Computed values

Formula & System & Method & Ionization energy [eV] \\
\hline
molybdenum(IV) sulfide & free-standing 2D crystal, +3% uniaxial strain along the shortest lattice vector, other dimensions fixed & HSE06 hybrid DFT & 6.33 \\
ZrSnSe$_{4}$ & free-standing 2D crystal & HSE06 hybrid DFT & 6.41 \\
AgInI$_{2}$ & free-standing 2D crystal, +1.6% uniaxial strain along the shortest lattice vector, other dimensions fixed & DFT (PBE) & 5.63 \\
gallium(II) sulfide & free-standing 2D crystal & r²SCAN+D3(BJ) & 6.52 \\